Computed values

formula  space group  system  method  remark  result
TaTiC2  P4/mmm  (110) surface, 4.4 Å film  revPBE  -  density of states within about 0.2 eV of the Fermi level 0.352 states/eV per atom
cubic CuAl2O4  Fd-3m  -  PBEsol  doubtful: the average over energy may be far from the value at the Fermi level itself, and can even change the other way  density of states within about 0.4 eV of the Fermi level 0.449 states/eV per atom; spin polarisation near the Fermi level -76.35 %
monoclinic TaWSe4  C2/m  ultrathin sheet, 3 layers  r2SCAN+rVV10  -  density of states within about 0.2 eV of the Fermi level 0.492 states/eV per atom
rhombohedral NaTiAsCl (11-20) surface  R3m  7.0 Å film  LDA  doubtful: the gap is so narrow that the bands may be crossed or inverted  computed band gap 0.04 eV